{"formula": "rock-salt LiCl", "sg": "Fm-3m", "xc": "r2SCAN+D3", "bulk modulus [GPa]": 37, "experimental value": "bulk modulus 29.8 GPa (rocksalt, 298 K, isothermal, from compiled compressibilities)"}
{"formula": "D03-ordered triiron aluminide", "xc": "vdW-DF2", "volume [Å³/atom]": 12.4}
{"formula": "Al2W3O12", "sg": "Pbcn", "xc": "r2SCAN+D4", "remark": "the highest polar mode's", "TO phonon at Γ [cm⁻¹]": 1062}
{"formula": "Pd2Al intermetallic", "sg": "Pnma, no. 62", "xc": "PET-MAD (a learned potential that was trained on r2SCAN), at its own relaxed structure and not DFT's", "formation energy [eV/atom]": -0.84}